DFT results

With PBE+D3(BJ), we obtain for ZrPtSe4 in P2/c (-0.5% biaxial strain in the (100) plane) a distance from Pt to its farthest first-shell neighbor of 2.608 angstrom and a strain component in the direction normal to (100) of 0.476 %.